1. Fe3CoPt2Ni2 (Pmmm): r2SCAN meta-GGA (remark: doubtful: it includes the strain energy of another functional's geometry) E_form -0.22 eV/atom
2. Co2 Ga2 Ir2 Mn1 Zn1 (P4mm): MACE-MPA-0 (machine-learned potential) (remark: without LO-TO splitting) highest optical phonon frequency at Γ 245 1/cm
3. lead ruthenium tantalum oxide (Pb2RuTaO6) (P4/mmm), at 10 GPa: SevenNet-0 (machine-learned potential) average volume per atom 12.7 Å3/atom
4. F2 H1 Li1 (R-3m), +3% biaxial strain in the (11-20) plane: DFT (PBEsol) average volume per atom 8.8 Å3/atom